Formula; Space group; System; Method; Remark; ΔE_sub [eV]
triclinic Mg3Cd3S2Te4; P1; Sb on the Te site (site 3 of 4), site fraction 1/12; GGA-PBEsol; doubtful; 1.77
hexagonal Ni3In; P63/mmc; Pt on the Ni site, site fraction 1/18; HSE; doubtful: the cells may differ in a second way, such as a distortion that only some of them made, so their differences needn't come from the stated change; -1.45
triclinic diarsenic tritelluride; P-1; S on the As site, site fraction 1/14; MACE-MPA-0+D3(BJ) (machine-learned potential); -; 0.49
cubic barium silicide; -; Mg on the Si site, site fraction 1/16; HSE; doubtful: it includes the strain energy of another functional's geometry; 0.52
CrB-type ScSi; Cmcm; Hf substituting for Sc, 1 in 14; vdW-DF; doubtful: it includes the strain energy of another functional's geometry; 0.27
triclinic Nb3Ni5Sb5; P1; Mo on the Nb site (site 1 of 2), site fraction 1/6; MS-B86bl; doubtful: it includes the strain energy of another functional's geometry; 1.52
La2Se3; P21/m; As substituting for Se (4-fold site), 1 in 24; r²SCAN; -; 2.50
monoclinic Cu6Zn5Ge; P2/m; Co on the Cu site (next to 4 Cu, 2 Ge and 6 Zn), site fraction 1/12; HSE; doubtful: the cells may differ in a second way, such as a distortion that only some of them made, so their differences needn't come from the stated change; 0.65